Compound, System, Method, Remark, "Relative Gibbs energy of the pre-reactive complex (25 °C, separated reactants as zero) [kJ mol⁻¹]", ΔG at 25 °C from the separated reactants to the first transition state (Ge–O bond formation with hydrogen transfer) [kJ mol⁻¹], ΔG of the first intermediate (adduct) vs. separated reactants at 25 °C [kJ mol⁻¹], "Relative free energy of TS2 at 25 °C (Ge-O bond formation, separated reactants taken as zero) [kJ mol⁻¹]", "G(INT2, adduct) − G(separated reactants) at 25 °C [kJ mol⁻¹]", Gibbs energy ΔG of transition state 3 (involving 2 hydrogen transfers) at 25 °C referenced to the reactants at infinite separation [kJ mol⁻¹]
wet-etch step in which aqueous OH⁻ breaks the Ge-O bond of the GeO2 cluster model GeCl3-OGeH3, "3 additional explicit water molecules, 1 M etchant, associative mechanism", r²SCAN-D4/SMD//B3LYP-D4, this method missed its lab check, 35.9, 44.5, -62.6, -39.8, -48.7, -29.6